First-principles data

Formula  System  Functional  Remark  Stable charge with the Fermi level at the VBM of amorphous HfO2 [e]  Stable charge with the Fermi level at the CBM of amorphous HfO2 [e]
O_i near the a-HfO2/a-SiO2 interface  1.8 Å into the amorphous HfO2 from interface 2, bonded to 4 Hf at charge +2, bonded to 2 Hf + 1 Si at charge -2  TASK  one site in one model; shallow levels aren't counted; includes a wider rearrangement of the stack; the defect moves or rebonds away from this site; its depth differs with its charge  2  -2